First-principles data

PBEsol predicts that MnCoPdNi (Pmmm, No. 47) has a density of states within about 0.4 eV of the Fermi level of 1.216 states/eV per atom, a spin polarisation near the Fermi level of -8.27 % and a largest spin moment on one atom of 3.129 μB. MS2 predicts that a two-dimensional crystal of molybdenum disulphide (bilayer, 180° twist, S on top of Mo) has an ionization energy of 5.6 eV.